First-principles data

We ran DFT (r2SCAN) on monoclinic Pd2Mg8Si (C2/m) and found that its formation energy is -0.3 eV atom⁻¹.